| Formula | Symmetry | Method | Result |
|---|---|---|---|
| monoclinic In3AgSr3 | C2/m | r2SCAN | field gradient Vzz (Ag) -9.47 ×10²¹ V/m²; field gradient's asymmetry (Ag) 0.25 |
| NaYbCl4 | P2/c | r2SCAN+rVV10 | electron density of states mass 21 m_e; effective density of conduction states at 300 K 2.3e+21 per cm³; distance to the next conduction band of its spin 0.00 eV; hole mass 9.8 m_e; hole density of states mass 12 m_e; effective density of valence states at 300 K 1.1e+21 per cm³ |
| orthorhombic Ni2Sc3Si3 | Cmcm | r2SCAN | energy of formation -0.9 eV/atom |
| monoclinic PtNi2Na3O6 | C2/m | r2SCAN+U | net moment 0.2 μB/atom |
| rhombohedral Al8HfY3 | R3m | r2SCAN | states at the Fermi level 0.37 per eV per atom |
| trigonal W2VTlO8 | P-3m1 | r2SCAN+U | electron density of states mass 15 m_e; effective density of conduction states at 300 K 1.4e+21 per cm³; distance to the next conduction band of its spin 1.01 eV; hole mass 6.2 m_e; hole density of states mass 11 m_e; effective density of valence states at 300 K 8.7e+20 per cm³ |
| orthorhombic Cu8As2P | Immm | r2SCAN | field gradient Vzz (As) 3.83 ×10²¹ V/m²; field gradient's asymmetry (As) 0.27; quadrupole coupling size (As) 28.8 MHz; highest NQR line (As) 14.6 MHz; field gradient Vzz (P) -1.75 ×10²¹ V/m²; field gradient's asymmetry (P) 0.55 |
| triclinic NbAmEuSrO6 | P-1 | r2SCAN | volume 15 Å³/atom |
| rock-salt YN | - | r2SCAN | mean Bader basin volume (Y) 13.0 Å³; mean Bader basin volume (N) 16.4 Å³ |
| CdZn3Te4 | P-43m | r2SCAN+rVV10 | electrons per atom (filled shells, Te 5p) 5.1; band centre from the valence band top (filled shells, Te 5p) -2.35 eV |
| CdGa2SnAs4 | I-42m | GW (G0W0@HSE06) | theoretical band gap 0.8 eV |
| orthorhombic ZnIr2Zr3 | Pmma | r2SCAN | volume 18 Å³/atom |